Experimentally, unstrained ZnO (zinc blende, F-43m) has a band gap of 3.27 eV. DFT-PBEsol predicts that B3 ZnO (-3% uniaxial deformation along [111]) has a theoretical direct band gap of 0.550 eV.